Simulation summary

TaMnCoAl (#216) by GAM -> longitudinal speed of sound in a polycrystal 6.139 km/s, transverse speed of sound in a polycrystal 3.638 km/s, elastic Debye temperature 510.7 K
Pd5Sn2 (#123) by r²SCAN -> energy of formation -0.49 eV/atom
BaSnZrTiO6 (P4mm), -2.25% biaxial strain in the (001) plane, other dimensions held by GGA-PBEsol (remark: doubtful) -> mean electron mass 0.75 m_e
PbGe2SSe2 (#44), at p = 2 GPa by HSE -> calculated band gap 0.47 eV
U2N2Te (#139), +3.6% [100]/[001] shear strain by DFT-LDA -> density of states within about 0.2 eV of the Fermi level 1.696 states/eV per atom, spin polarisation near the Fermi level 94.16 %, largest spin moment on one atom 1.451 μB
Zn4InPbSi2As8 (#38), +1% axial strain in the [010] direction by GAM -> volume 25.5 Å³/atom
cubic double perovskite Sr2AlNbO6, (001) biaxial strain, ε = -1.5% by HSE -> mean electron mass 0.84 m_e
Sr2BiAsO2Te3 (#8) by mTASK (remark: doubtful) -> mean electron mass 0.34 m_e
PdF2-type NiF2, magnetic configuration: parallel by DD-RSH-CAM -> calculated band gap 9.01 eV; vs experiment: NiF2 (P42/mnm): band gap = 9.0 eV
LaFe2Ga (#194), magnetic moments reversed on every other (11-20) plane by r²SCAN -> net moment 0.00 μB/atom
W2Ta2C3 (#12) by MACE-MPA-0 (machine-learned potential) -> volume 11.9 Å³/atom
Pt4AuNi5 (#123), ferromagnetically ordered by GGA-PBEsol -> density of states within about 0.4 eV of the Fermi level 1.452 states/eV per atom, spin polarisation near the Fermi level -36.21 %, largest spin moment on one atom 0.724 μB